Calculated properties

Q: What does r2SCAN+rVV10 give for the reaction O-Nb(OEt)4* + H2O → O-Nb(OH)(OEt)3* + EtOH (co-reactant's ligand exchange; following O-H* + Nb(OEt)5 → O-Nb(OEt)4* + EtOH; the grafted Nb is bonded to one O and one OH of the surface) on α-cristobalite SiO2(101) with 4.9 single silanols per nm² (1.63 nm² cell)?
A: The final length of the Nb-O bond formed in the reaction is 2.05 Å and the final length of the H-O bond formed in the reaction is 0.99 Å.